zirconium iron sulfide ZrFeS2 [Pmma, orthorhombic] by DFT-r2SCAN (remark: not the ground state) → density of states N(E) averaged over approximately E_F ± 0.2 eV 0.407 states/eV per atom, spin polarisation near the Fermi level -47.92 %, largest local magnetic moment (spin contribution) 3.057 μ_B
manganese iridium oxide MnIrO4 [P2/m, monoclinic], +1% (100) biaxial strain by DFT-r2SCAN (remark: doubtful) → density of states N(E) averaged over approximately E_F ± 0.2 eV 0.320 states/eV per atom, spin polarisation near the Fermi level 79.72 %, largest local magnetic moment (spin contribution) 2.873 μ_B
Cu4LiAl intermetallic [C2/m, monoclinic] by PBEsol+D3(BJ) → density of states N(E) averaged over approximately E_F ± 0.2 eV 0.295 states/eV per atom
barium iridium mercury nitride Ba2IrHgN [P4/mmm, tetragonal] by BEEF-vdW → density of states N(E) averaged over approximately E_F ± 0.2 eV 0.535 states/eV per atom
RhPt3 [Pm-3m], +2.4% biaxial strain in the (001) plane, other dimensions held by DFT-PBEsol → density of states N(E) averaged over approximately E_F ± 0.2 eV 1.899 states/eV per atom, mean Fermi speed 3.283 10⁵ m/s, E_strain 30.70 meV per atom, average in-plane stress (tensile positive) 12.96 GPa
niobium tin sulfide NbSn2S6 [C2/m, monoclinic] by r2SCAN+rVV10 → density of states N(E) averaged over approximately E_F ± 0.2 eV 0.200 states/eV per atom
Sc2FeAg [P4/mmm] by vdW-DF-cx → density of states N(E) averaged over approximately E_F ± 0.2 eV 0.539 states/eV per atom, mean Fermi speed 4.389 10⁵ m/s
barium zirconium phosphide BaZrP2 [P4/nmm, tetragonal] by SOGGA → density of states N(E) averaged over approximately E_F ± 0.2 eV 0.091 states/eV per atom
Ta5Au [C2/m] by DFT-r2SCAN → density of states N(E) averaged over approximately E_F ± 0.2 eV 0.753 states/eV per atom
CeLi2In intermetallic [Fm-3m, cubic] by PBEsol+SOC → density of states N(E) averaged over approximately E_F ± 0.2 eV 2.312 states/eV per atom, largest local magnetic moment (spin contribution) 0.770 μ_B, magnitude of the largest atomic orbital magnetic moment 0.853 μ_B
NbRhCu4 intermetallic [F-43m, cubic] by r2SCAN-L → density of states N(E) averaged over approximately E_F ± 0.2 eV 0.314 states/eV per atom
silver bismuth oxide Ag3BiO6 [Cmmm, orthorhombic] by DFT-r2SCAN → density of states N(E) averaged over approximately E_F ± 0.2 eV 0.780 states/eV per atom